Computed values

| Compound | Symmetry | System | Method | Remark | Result |
|---|---|---|---|---|---|
| clean amorphous Al2O3 surface | - | etch step PF3(g) → F (on 1 Al) + PF2 (on 1 O) (PF3 breaking its P-F bond), simulation cell of 1.11 nm² | r²SCAN+rVV10 | one patch of a glass that a learned potential made | F-P distance at the transition state (a bond that the reaction breaks) 2.06 Å |
| gas-phase oxidative addition Ru(cymene) + CH4 → RuH(cymene)(CH3) | - | cymene: p-cymene | ωB97X-D3(BJ) (ωB97X-V for some structures) | - | reaction entropy at 298 K and 1 bar -156.3 J/(mol K); zero-point contribution to the reaction enthalpy 3.0 kJ/mol |
| gas-phase reaction NiCl2(NH3) → NiCl2 + NH3 | - | - | ωB97M-V//PBE0-D3(BJ) | this method missed its lab check | Gibbs energy of reaction at 700 K and 1 bar 37 kJ/mol |
| SiO2(101) (α-cristobalite, 4.9 single silanols/nm²) | - | band of the umbrella of CH3 bonded to Si (2 modes per cell) at the reacting site after the step O-H* + SiMe3(NC4H8) → O-SiMe2(NC4H8)* + CH4, in-plane cell area of 1.6 nm² | r²SCAN+rVV10 | not checked against measurements; the product may have lower forms | infrared intensity (per cell, field normal to the surface) 22 km/mol |
| single interstitial K atom in a-Zr41Si11N48 | - | relaxed from the largest voids, site-averaged | PBEsol on r²SCAN geometries | not checked against measurements; a learned potential made the glass | solution energy (against bulk K) 0.62 eV |
| supported Ag cluster (6 atoms) on clean TiO2(110) in the rutile structure | - | most favorable adsorption geometry found, cluster unreacted with the surface | rev-vdW-DF2 | the same calculation in r2SCAN+rVV10 missed its lab check; depends on the slab's thickness | binding energy per atom against isolated adatoms (positive if bound) 1.00 eV; energy to detach one atom as an isolated adatom 0.88 eV; energy per atom relative to the bulk metal 0.94 eV; binding energy per atom against free atoms (positive if bound) 1.82 eV; energy to split into adsorbed clusters of 4 and 2 atoms 1.13 eV; energy to split into adsorbed clusters of 3 and 3 atoms 0.55 eV |
| monoclinic ZrO2 | P2_1/c | Sc–Ti complex (ScZr–TiZr), charge state -1 | r²SCAN | such values missed their lab check | initial-state O 1s binding-energy shift from the perfect crystal (one atom 0.6 Å from the defect's centre) 0.10 eV; initial-state O 1s binding-energy shift from the perfect crystal (one atom 2.3 Å from the defect's centre) 0.01 eV; initial-state O 1s binding-energy shift from the perfect crystal (one atom 2.4 Å from the defect's centre) -0.36 eV; initial-state O 1s binding-energy shift from the perfect crystal (one atom 2.5 Å from the defect's centre) 0.04 eV; initial-state O 1s binding-energy shift from the perfect crystal (one atom 2.8 Å from the defect's centre) -0.42 eV; initial-state O 1s binding-energy shift from the perfect crystal (mean over 2 atoms 2.9 Å from the defect's centre) -0.30 eV |
| Cu | Fm-3m | niobium atoms randomly occupying copper lattice sites, 2.9 defects per 100 lattice sites, static lattice, directionally averaged | PBEsol + Kubo-Greenwood | - | residual resistivity 39.8 μΩ cm; residual resistivity per defect concentration 14 μΩ cm per % of sites |
| 4H-SiC | P6_3mc | substitutional Al impurity at the C site (AlC), at the h site of C, total magnetic moment 2 μ_B for q = +1 and 1 μ_B for q = 0 | HSE06 + one-dimensional multiphonon theory | the same atoms are lower as another defect; the spin is unsure; from an extrapolated curve; other routes probably dominate; such values missed their lab check badly, and real capture can be far faster | direct multiphonon capture cross-section at 300 K (electron capture at charge +1) 1.8e-23 cm²; direct multiphonon capture cross-section at 150 K (electron capture at charge +1) 1.6e-23 cm²; direct multiphonon capture cross-section at 450 K (electron capture at charge +1) 4.7e-23 cm²; direct multiphonon capture coefficient at 300 K (electron capture at charge +1) 3.6e-16 cm³/s; activation energy of the capture cross-section near 300 K (electron capture at charge +1) 0.04 eV; direct multiphonon capture cross-section at 300 K (hole capture at charge 0) 1.1e-18 cm² |
| TiSi2 | Cmcm | Br interstitial defect (Br_{i}), minimum-energy configuration, Br_Si plus kicked-out Si, Br coordination 6 Ti + 7 Si, off-lattice host Si | r²SCAN | - | Bader charge of Br -0.78 e; Bader volume of Br 20.0 Å³ |
| overall reaction TiBr4(g) + 3 SiH3N(CH3)2(g) = TiSi(s) + 3 HN(CH3)2(g) + 2 SiBr2(g) + 3 H2(g) | - | - | ωB97M-V with measured sublimation enthalpies and rev-vdW-DF2's formation energy of the solid | this method missed its lab check | reaction enthalpy at 298 K 2.75 eV |
| amorphous Ga-Zn-O with Ga:Zn = 5:1 | - | Ga atom (bonded to 4 O; 3.88 Å from the defect) at interstitial H (charge -1; as H on metal; nearest metals Zn at 1.6 Å, Ga at 1.7 Å, Ga at 3.0 Å, Ga at 3.1 Å and Ga at 3.6 Å) | LAK on r²SCAN geometries | such values missed their lab check; a learned potential made the glass; usually not the lowest form at this charge | quadrupole coupling C_Q of ⁷¹Ga -17.1 MHz |